Calculated properties

| Compound | Space group | System | Functional | Remark | Isotropic hyperfine coupling A$_{iso}$ of the ⁷³Ge nucleus [MHz] | ⁷³Ge anisotropic hf coupling A$_{aniso}$ (A∥ = A$_{iso}$ + 2A_aniso) [MHz] |
|---|---|---|---|---|---|---|
| α-quartz GeO2 | P3121 | F on O's site next to a vacancy of O, charge 0, spin 1/2, about C1 symmetry, nucleus: Ge with 2 O at 1.78 to 1.79 Å, 2.77 Å from the atom with the most spin | DD-PBE0 on HSE06 geometries | this charge is never the stable one; the isotropic part lacks core polarization | -495 | -13.1 |
| diamond-cubic Ge | - | complex of a substitutional S atom and a substitutional C atom, at the measured lattice, charge +1, spin 1/2, about C3v symmetry, nucleus: Ge with 1 C at 2.00 Å and 3 Ge at 2.46 to 2.50 Å, 2.0 Å from the atom with the most spin, mean of 3 alike | DD-PBE0 on HSE06 geometries | the isotropic part lacks core polarization | 7.78 | -0.27 |
| zinc-blende Si$_{0.5}$Ge$_{0.5}$ | - | Fe on the Si site, an ordered alloy, charge 0, spin 2, about C3v symmetry, nucleus: Ge with 3 Si at 2.38 to 2.41 Å and 1 Fe at 2.43 Å, 2.43 Å from the atom with the most spin, mean of 3 alike | r2SCAN on HSE06 geometries | a mean over unlike nuclei or directions; the isotropic part lacks core polarization | -5.82 | -1.07 |